B9C2N9 (R3m) by r2SCAN -> elastic shear modulus 414 GPa, Young's modulus 920 GPa
InAl2BiSb2 (Imm2) by r2SCAN+rVV10 -> elastic shear modulus 26 GPa, Young's modulus 67 GPa
Na5Ca2N (P-3m1) by r2SCAN+rVV10 -> elastic shear modulus 7 GPa, Young's modulus 18 GPa
Sc2SnSe4 (R-3m) by r2SCAN+rVV10 -> elastic shear modulus 20 GPa, Young's modulus 52 GPa
ScGaS3 (Cc) by r2SCAN -> elastic shear modulus 14 GPa, Young's modulus 36 GPa
W8CuAl5 (P4/mmm) by r2SCAN -> elastic shear modulus 93 GPa, Young's modulus 244 GPa
Rb2SnTe4 (P2_1/m) by r2SCAN+rVV10 -> elastic shear modulus 7 GPa, Young's modulus 19 GPa
Pd2TiO6 (P21/m) by r2SCAN -> elastic shear modulus 44 GPa, Young's modulus 115 GPa